Computed values

compound & case & functional & remark & equilibrium charge state for EF = E_VBM of 4H-SiC [e] & stable charge q for a Fermi energy at the 4H-SiC conduction-band edge [e] \\
\hline
C on Si's site near the interface of nitrided SiO2 on the polar faces of 4H-SiC & 3.2 Å into the 4H-SiC from interface 1, the Si face, (0001), of 4H-SiC against nitrided SiO2, at a site bonded to 4 C & HSE & one site in one model; shallow levels aren't counted & 1 & -1 \\
interstitially incorporated H close to where the Al2O3 film meets the 4H-SiC(0001) substrate & depth 4.6 Å in the amorphous Al2O3 from interface 2 with the C-face (000-1) 4H-SiC, bonds to 1 O when charged +1, to 1 O when charged -1 & r²SCAN & one site in one model; shallow levels aren't counted; includes a wider rearrangement of the stack; involves a charge that breaks a bond of the interface's own; the H stays a proton, with its electrons on the stack's own atoms; its depth differs with its charge & 1 & -1 \\